Computed values

Task: estimate the a learned potential, harmonic, on a structure that the potential relaxed and DFT didn't result for HgTaHS₂ (P6̄m2, hexagonal) (element: Ta).
Answer: lowest zone-center optical phonon frequency (MLIP, imaginary shown as negative) 19 cm⁻¹, maximum phonon frequency at Γ from a machine-learned interatomic potential (no NAC) 1522 cm⁻¹, lowest phonon frequency at cell-doubling wavevectors from a machine-learning potential (negative if imaginary) 12 cm⁻¹, MLIP minimum phonon frequency ω_min (negative if imaginary, otherwise 0) 0 cm⁻¹, phonon ω_max (MLIP) 1564 cm⁻¹ and first moment of the normalised phonon DOS from a machine-learned potential 423 cm⁻¹

Task: estimate the r2SCAN result for DyCu2BS4 (P3121).
Answer: volume 16.9 Å^3/atom

Q: What does r2SCAN give for Mn₃Fe (Pm3̄n, cubic)?
A: The calculated density is 6.91 g/cm³, the ΔE vs. competing phases is 145 meV atom⁻¹, the E_coh is 3.44 eV atom⁻¹ and the density of states at the Fermi level is 0.79 per eV per atom.

Q: What does r2SCAN+rVV10 give for KSrBi (Pnma)?
A: The shear modulus is 10 GPa and the Young modulus is 26 GPa.